otherwise H-covered GaN(0001), reaction InCH3(g) + NH2* → NH(InH(CH3))* (insertion in a surface bond) at a surface Ga atom, H on three top atoms in four, a neighbouring Ga bears H, 1.05 nm² cell
functional: r²SCAN+rVV10
remark: the surface rearranged as it relaxed
d(In–N) at the TS (bond formed): 2.15 angstrom
d(In–H) at the TS (bond formed): 1.90 angstrom
TS bond length of the N–H bond that is cleaved: 1.60 angstrom
lower bound on the TS imaginary frequency: 1357 cm⁻¹

otherwise clean AlN(10-10) surface, reaction In(CH3)3(g) + NH2* → NH(In(CH3)2)* + CH4(g) (exchange with a surface group; the two bonds swap partners) at a surface Al atom, co-adsorbed H on an adjacent N, slab supercell with 1.23 nm² surface area per side
functional: r²SCAN+rVV10
remark: the reference surface relaxed to a lower form; the surface rearranged as it relaxed
d(In–N) at the TS (bond formed): 3.12 angstrom
d(C–H) at the TS (bond formed): 1.30 angstrom
TS bond length of the In–C bond that is cleaved: 2.52 angstrom
TS bond length of the N–H bond that is cleaved: 1.52 angstrom
lower bound on the TS imaginary frequency: 1032 cm⁻¹

α-cristobalite SiO2(101) surface with a single-silanol density of 4.9 nm⁻², reaction O-InMe2* + NH3 → O-InMe(NH2)* + CH4 (co-reactant's ligand exchange; following O-H* + InMe3 → O-InMe2* + CH4; the grafted In is bonded to one O and one OH of the surface), 1.63 nm² surface cell
functional: r²SCAN+rVV10
d(In–N) at the TS (bond formed): 2.30 angstrom
d(H–O) at the TS (bond formed): 1.83 angstrom
d(H–C) at the TS (bond formed): 1.33 angstrom
TS bond length of the N–H bond that is cleaved: 1.03 angstrom
TS bond length of the O–H bond that is cleaved: 1.34 angstrom
TS bond length of the In–C bond that is cleaved: 2.38 angstrom